aluminum nitride, Mg(Al)-H(i) complex, charge +1, spin 1/2, about Cs symmetry; r2SCAN on HSE06 geometries; total spin-up minus spin-down population of the Al atoms -0.01 electrons; total spin-up minus spin-down population of the H atoms 0.00 electrons; total spin-up minus spin-down population of the Mg atoms 0.02 electrons; total spin-up minus spin-down population of the N atoms 0.99 electrons
alpha-alumina in #167, Ca(Al)-Hf(Al) complex, charge -1, spin 1/2, about C3 symmetry; r2SCAN on HSE06 geometries; total spin-up minus spin-down population of the Al atoms 0.03 electrons; total spin-up minus spin-down population of the Ca atoms 0.07 electrons; total spin-up minus spin-down population of the Hf atoms 0.60 electrons; total spin-up minus spin-down population of the O atoms 0.31 electrons